Computed values

PET-OMat-S (machine-learned potential) predicts that ZrAgGe2 in #129 has a bulk modulus of 97 GPa.
r²SCAN gives Rb2SiH6 in #225 a bulk modulus of 19 GPa.
HSE gives TlAlF6 in #148 a bulk modulus of 25 GPa.
MACE-MPA-0 (machine-learned potential) predicts that Pb3Te2Br2 in C2/m has a bulk modulus of 15 GPa.
r²SCAN gives Zr3Nb3Ir2 in Pmm2 (on the lattice of Ti3Nb3Ir2) a bulk modulus of 289 GPa.
GGA-PBEsol gives HfNi4S4 in #121 a bulk modulus of 118 GPa.
r²SCAN gives La2HfSn2 in Immm a bulk modulus of 67 GPa.
SevenNet-0+D3(BJ) (machine-learned potential) predicts that CH4N2O in #129 has a bulk modulus of 22 GPa.
r²SCAN gives MoN in #194 a bulk modulus of 371 GPa. As measured, MoN (δ, hexagonal) has a bulk modulus of 345 GPa.
PET-MAD-S 1.6+D3(BJ) (machine-learned potential) gives CS2 in #136 (at 1.5 GPa) a bulk modulus of 15 GPa.
GGA-PBEsol predicts that CaNiF6 in #148 has a bulk modulus of 25 GPa.
GGA-PBEsol predicts that Lu3O4I in P4/mmm has a bulk modulus of 70 GPa.
PET-OMAD-S (machine-learned potential) gives double perovskite Sr2CoNbO6 in #225 a bulk modulus of 180 GPa.
MACE-MPA-0 (machine-learned potential) predicts that Ta2MoRe in #225 has a bulk modulus of 324 GPa.
PET-OMat-S (machine-learned potential) gives RbRhS2 in R-3m a bulk modulus of 62 GPa.
MACE-MPA-0 (machine-learned potential) predicts that Ba4Al6O12Se in #217 has a bulk modulus of 71 GPa.
GGA-PBEsol gives GaSbO4 in #30 a bulk modulus of 198 GPa.
GGA-PBEsol gives Nb6FeRh in #200 a bulk modulus of 217 GPa.
MACE-MPA-0 (machine-learned potential) gives Au5Pd2Zn in #139 a bulk modulus of 134 GPa.
PET-OMat-S (machine-learned potential) gives PtPd3Co4 in #139 a bulk modulus of 154 GPa.
MEAM (force field) predicts that Co5Cu in P2/m has a bulk modulus of 196 GPa.
SevenNet-0+D3(BJ) (machine-learned potential) gives C11H20N2S3 in #1 a bulk modulus of 15 GPa.
GGA-PBEsol predicts that Pt2Ni in Cmcm (on the lattice of Ir2Ni) has a bulk modulus of 342 GPa.
GGA-PBEsol gives MgPd5Al4 in #123 a bulk modulus of 146 GPa.
SevenNet-0 (machine-learned potential) predicts that FeCo2Sn in #123 (remark: doubtful: it relaxed to a cell whose proportions differ from the given one's by over 8%) has a bulk modulus of 171 GPa.
GGA-PBEsol predicts that Rh5Al3 in #65 has a bulk modulus of 223 GPa.
PET-OMat-S (machine-learned potential) predicts that Ti2FeCu9 in #123 (on the lattice of Ti2FeNi9) has a bulk modulus of 216 GPa.
GGA-PBEsol predicts that HfTi2N3 in P21/m has a bulk modulus of 282 GPa.
PET-OMat-S (machine-learned potential) gives Rb3BiAs6Se12 in #147 a bulk modulus of 11 GPa.
PET-OMat-S (machine-learned potential) gives SrMg2Ag in #63 a bulk modulus of 29 GPa.
HSE predicts that BeCo2Si in #123 has a bulk modulus of 248 GPa.
GGA-PBEsol predicts that Mg2Ag3Cd3 in #187 has a bulk modulus of 78 GPa.